r²SCAN gives hexagonal yttrium orthoaluminate (remark: doubtful: it includes the strain energy of another functional's geometry) an E − E(Pm-3m) of -29.60 meV/atom.